Calculated properties

| compound | method | remark | zero-frequency dielectric constant |
|---|---|---|---|
| amorphous In45Zn32Sn23 oxide | r2SCAN | a learned potential made the glass | 15.1 |
| ZnO–HfO2–MgO glass (63 mol% ZnO, 25 mol% HfO2, 12 mol% MgO) | r2SCAN | a learned potential made the glass | 14.7 |
| amorphous La74Ti26 oxide | r2SCAN | a learned potential made the glass | 24.5 |
| Ta2O5–ZnO glass (75.4 mol% Ta2O5, 24.6 mol% ZnO) | r2SCAN | a learned potential made the glass | 19.3 |